Calculations on double perovskite Ba₂CoMoO₆ with PBEsol+DMFT at 600 K, paramagnetic yield a largest instantaneous local moment along one axis by DMFT of 2.89 μB, a paramagnet's largest lasting local moment along one axis by DMFT of 2.9 μB and a gap of the paramagnet by DMFT of 1.7 eV.
With PBEsol+DMFT at 600 K, paramagnetic, we obtain for orthorhombic La₂CoO₄ a largest instantaneous local moment along one axis by DMFT of 2.86 μB, a paramagnet's largest lasting local moment along one axis by DMFT of 2.8 μB and a gap of the paramagnet by DMFT of 1.7 eV.
Calculations on Tl3CoCl5 (I4/mcm) with PBEsol+DMFT at 600 K, paramagnetic yield a largest instantaneous local moment along one axis by DMFT of 2.88 μB, a paramagnet's largest lasting local moment along one axis by DMFT of 2.9 μB and a gap of the paramagnet by DMFT of 3.7 eV.
Calculations on Rb₃Cr(O₂)₄ (I-42m) with PBEsol+DMFT at 600 K, paramagnetic yield a largest instantaneous local moment along one axis by DMFT of 1.84 μB, a paramagnet's largest lasting local moment along one axis by DMFT of 1.1 μB and a gap of the paramagnet by DMFT of 2.1 eV.
With PBEsol+DMFT at 600 K, paramagnetic, we obtain for orthorhombic LaFeO3 (Pnma) a largest instantaneous local moment along one axis by DMFT of 4.68 μB, a paramagnet's largest lasting local moment along one axis by DMFT of 4.6 μB and a gap of the paramagnet by DMFT of 2.9 eV.
Calculations on CrTiSbO6 (P42nm) with PBEsol+DMFT at 600 K, paramagnetic yield a largest instantaneous local moment along one axis by DMFT of 3.08 μB, a paramagnet's largest lasting local moment along one axis by DMFT of 2.9 μB and a gap of the paramagnet by DMFT of 2.0 eV.
Calculations on Mn(HCO₃)₂ (P2₁/c) with PBEsol+DMFT at 600 K, paramagnetic yield a largest instantaneous local moment along one axis by DMFT of 4.87 μB, a paramagnet's largest lasting local moment along one axis by DMFT of 4.9 μB and a gap of the paramagnet by DMFT of 4.6 eV.
Calculations on Ag2MnCl4 (P-42m) with PBEsol+DMFT at 600 K, paramagnetic yield a largest instantaneous local moment along one axis by DMFT of 4.86 μB, a paramagnet's largest lasting local moment along one axis by DMFT of 4.8 μB and a gap of the paramagnet by DMFT of 2.8 eV.
Calculations on BaCu₂O₃ (I4₁/amd) with PBEsol+DMFT at 600 K, paramagnetic yield a largest instantaneous local moment along one axis by DMFT of 0.92 μB and a paramagnet's largest lasting local moment along one axis by DMFT of 0.8 μB.